DFT results

FeCo5 (P-6m2) | r2SCAN | electronic DOS in a window of about ±0.4 eV centered on the Fermi energy: 0.845 states/eV per atom | electron spin polarization in an energy window around EF: -70.76 % | maximum local spin moment: 2.695 Bohr magnetons